Calculations on BaPr2MnS5 (I4/mcm) with r2SCAN yield a mean local plus induced spin moment per Mn atom of 4.96 Bohr magnetons. Calculations on LiLa2TcO6 (P21/c) with r2SCAN yield a mean local plus induced spin moment per Tc atom of 2 Bohr magnetons. Calculations on Cu1 Mn1 O6 Rh1 (C2/c) with r2SCAN yield a mean local plus induced spin moment per Cu atom of 1.05 Bohr magnetons, a mean local plus induced spin moment per Mn atom of 2.73 Bohr magnetons and a mean local plus induced spin moment per Rh atom of 2.09 Bohr magnetons. With r2SCAN+U, we obtain for F7 Fr2 K1 Mn2 (I4/mmm) a mean local plus induced spin moment per Mn atom of 5 Bohr magnetons. With r2SCAN, we obtain for Co2 Ir1 O9 Sr3 (C2) a mean local plus induced spin moment per Co atom of 3.64 Bohr magnetons and a mean local plus induced spin moment per Ir atom of 2.9 Bohr magnetons. With r2SCAN+U, we obtain for Ce1 Cr1 O6 Ti1 (P4_2nm) a mean local plus induced spin moment per Cr atom of 2 Bohr magnetons. Calculations on Ba1 F8 Sn2 V1 (P-1) with r2SCAN+U yield a mean local plus induced spin moment per V atom of 3 Bohr magnetons. With r2SCAN, we obtain for Ca2 Co1 H6 Li1 (Fm-3m) a mean local plus induced spin moment per Co atom of 1.89 Bohr magnetons. With r2SCAN+U, we obtain for NbWO5 (C2/c) a mean local plus induced spin moment per W atom of 1 Bohr magnetons. Calculations on TiAgAu4 (Pmmm) with r2SCAN yield a mean local plus induced spin moment per Ti atom of 0.97 Bohr magnetons. Calculations on RhGeO4 (Cmmm) with r2SCAN yield a mean local plus induced spin moment per Rh atom of 0.86 Bohr magnetons. With r2SCAN+rVV10, we obtain for RaGdAgSe3 (Cmcm) a mean local plus induced spin moment per Gd atom of 7 Bohr magnetons. With r2SCAN, we obtain for K3HgF6 (P21/c) a mean local plus induced spin moment per Hg atom of 1 Bohr magnetons. With r2SCAN, we obtain for Cu3 Ti2 Zr3 (Immm) a mean local plus induced spin moment per Ti atom of 0.51 Bohr magnetons. With r2SCAN+U, we obtain for Ca1 F6 Mg1 Mn1 (P-31c) a mean local plus induced spin moment per Mn atom of 5 Bohr magnetons. Calculations on Cr1 Ge1 O6 Ti1 (P4_2nm) with r2SCAN+U yield a mean local plus induced spin moment per Cr atom of 2 Bohr magnetons.